DFT results

compound	space group	case	theory	EA [eV]	experiment
C4H4BrCsN2O3	P21/c	(001) surface, ending in H over O, from the bulk band edges	r2SCAN+rVV10	2.34	-
YPS	Pnma, no. 62	(001) facet, outermost layer S, subsurface S and Y, from the bulk band edges	HSE06	4.95	-
Be2Ge2AsP3	C2	(11-1) surface, ending in BeP over GeP, from the bulk band edges	r2SCAN	4.36	-
cobalt sulfoantimonide	P2₁3, no. 198	(110) facet, outermost layer a half-occupied layer of S, subsurface Co, from the bulk band edges	r2SCAN	4.44	-
AlInSr₂S₅	Cmc2₁, no. 36	(010) facet, outermost layer a half-occupied layer of S, subsurface S, from the bulk band edges	HSE06	4.14	-
half-Heusler BiCoZr	-	(111) facet, outermost layer Zr, subsurface Co, from the bulk band edges	r2SCAN	2.57	-
TiY₄O₄Se₄	C2/m, no. 12	(201̄) facet, outermost layer Se, subsurface Y, from the bulk band edges	HSE06	4.91	-
Sr2V2O7	P-1	(100) surface, ending in O over O and O, from the bulk band edges	HSE06	2.99	-
AlGa₂Ag₃Se₆	I4̄, no. 82	(110) facet, outermost layer 3 Se, subsurface Ag₃Ga₃, from the bulk band edges	r2SCAN	4.63	-
Sc₂Ba₃O₅F₂	I4/mmm, no. 139	(001) facet, outermost layer F, subsurface Ba, from the bulk band edges	HSE06	-1.30	-
ε-diiron trioxide	-	(010) facet, outermost layer O, subsurface a half-occupied layer of O and Fe, from the bulk band edges	r2SCAN+U	4.90	Fe2O3 (α, R-3c): electron affinity = 4.5 eV
ZnCaSbF	P4/nmm, no. 129	(100) facet, outermost layer ZnCaSbF, subsurface ZnCaSbF, from the bulk band edges	HSE06	2.81	-